Simulation summary

At the r2SCAN level, Sr2Os3B5 (space group C2) shows an unscreened plasma energy of the conduction electrons of 2.64 eV, a lowest of the three principal unscreened plasma energies of 1.99 eV, a first (lowest) plasmon energy of 17.00 eV, a percentage of solar radiation absorbed by an opaque slab of 59 %, a luminous transmittance of a 10 nm thick film of 36 % and a width of the energy range where the principal components of Re ε differ in sign of 0.00 eV.
According to r2SCAN, Pt₂Zn₁₁ (space group I4̄3m) has an unscreened plasma energy of the conduction electrons of 4.70 eV, a first (lowest) plasmon energy of 13.98 eV, a −ε_1/ε_2 at 633 nm of 0.13, a percentage of solar radiation absorbed by an opaque slab of 36 %, a luminous transmittance of a 10 nm thick film of 11 % and an avg. Im ε_inter for λ from 800 to 2500 nm of 30.